Crystal & Space group & Case & Functional & Result \\
\hline
In3S4 & Fd-3m & - & rSCAN & average DOS within approximately ±0.4 eV of the Fermi level 0.329 states/eV per atom \\
AlB2-type YB2 & - & Pd-for-Y substitution, 1 in every 18 substituted & HSE06 & average DOS within approximately ±0.4 eV of the Fermi level 0.230 states/eV per atom \\
Ta2TiSi3C6 & P3m1, no. 156 & - & M06-SX & average DOS within approximately ±0.4 eV of the Fermi level 0.194 states/eV per atom \\
Ba2AgCu3As4 & P-4m2, no. 115 & neutral As antisite on the Cu site (5-fold site), periodic cell with 30 atoms & PBEsol & average DOS within approximately ±0.4 eV of the Fermi level 0.333 states/eV per atom \\
Fe3Co3Ni2 & R-3m, no. 166 & - & r2SCAN+rVV10 & average DOS within approximately ±0.4 eV of the Fermi level 0.884 states/eV per atom; spin polarization around the Fermi energy -70.06 %; largest on-site spin moment 2.911 μB \\
V3Cr4 & R3m, no. 160 & Ta-for-vanadium substitution (site 1 of 3), 1 in every 12 substituted & HSE06 & average DOS within approximately ±0.4 eV of the Fermi level 0.545 states/eV per atom \\
Mg6ZnGa & Amm2, no. 38 & Cd-for-Ga substitution, 1 in every 8 substituted & r2SCAN+D3(BJ)+SOC & average DOS within approximately ±0.4 eV of the Fermi level 0.343 states/eV per atom \\
Y4Sb3S & Cmmm & neutral Y interstitial, 32-atom cell & r2SCAN+SOC & average DOS within approximately ±0.4 eV of the Fermi level 0.354 states/eV per atom \\
RuAl5 & I4/mcm, no. 140 & Pt-for-Ru substitution, 1 in every 8 substituted & HSE06 & average DOS within approximately ±0.4 eV of the Fermi level 0.335 states/eV per atom \\
SrZn3 & Pmmn, no. 59 & Mg-for-Zn substitution (site 1 of 2), 8.33% Mg doping & PBEsol & average DOS within approximately ±0.4 eV of the Fermi level 0.509 states/eV per atom \\
LaY3Ag2 & P4/mmm, no. 123 & - & LDA & average DOS within approximately ±0.4 eV of the Fermi level 1.112 states/eV per atom \\
Ba2Zr6O13 & C2/m, no. 12 & - & vdW-DF2 & average DOS within approximately ±0.4 eV of the Fermi level 0.183 states/eV per atom \\
ordered Sn0.5Ge0.5 & R3m, no. 160 & neutral vacant Sn site (site 4 of 7), periodic cell with 42 atoms & SOGGA & average DOS within approximately ±0.4 eV of the Fermi level 0.227 states/eV per atom \\
ordered Hf2Se0.5S0.5 & P-6m2, no. 187 & neutral O at an interstitial site, periodic cell with 24 atoms & HSEsol & average DOS within approximately ±0.4 eV of the Fermi level 0.350 states/eV per atom \\
PdCoO2 delafossite & - & W-for-Co substitution, 25% W doping & optB86b-vdW & average DOS within approximately ±0.4 eV of the Fermi level 0.617 states/eV per atom \\
LaCoIn5 & P4/mmm & Zr substituting for La, 1 in 4 & vdW-DF-cx & average DOS within approximately ±0.4 eV of the Fermi level 0.482 states/eV per atom \\